crystal  space group  functional  remark  formation energy per atom [eV per atom]
SnCd2S3  Immm  r²SCAN  -  -0.60
Ni7Cr  Fm-3m  r²SCAN  doubtful: it includes the strain energy of another functional's geometry  0.04
Ni3CeB2  P6/mmm  RPA@r2SCAN  doubtful: it includes the strain energy of another functional's geometry  -0.35
V2TiReS8  Pm  HSE06+D3(BJ)  doubtful: it includes the strain energy of another functional's geometry  -1.09